Compound & Symmetry & System & Method & Result \\
\hline
rhombohedral ordered W$_{0.5}$Mo$_{0.5}$S$_{2}$ & R3m & uniaxial strain ∥ [1-100]: -0.75% & PBE+D3(BJ) & mean transverse strain 0.161 % \\
monoclinic ZrTi$_{3}$Ge$_{4}$Si$_{4}$ & C2 & - & PET-OMat-S (machine-learned potential) & volume 15.8 Å³ per atom \\
cubic Ni$_{7}$Ru & Im-3m & - & GGA-PBEsol & density 9.697 g/cm³; mean distance to the nearest neighbour 2.424 Å; lattice constant a 5.597 Å; mean distance from the Ni site to its 8 nearest neighbours 2.424 Å \\
tetragonal GeHf$_{5}$N$_{8}$ & I-4 & (001)-plane biaxial strain: -1.5% & GGA-PBE & lattice constant a 7.455 Å; lattice constant c 7.468 Å; density 8.618 g/cm³; mean distance to the nearest neighbour 1.986 Å; shortest distance from Hf to its first shell of neighbours 2.032 Å; longest distance from Hf to its first shell of neighbours 2.095 Å \\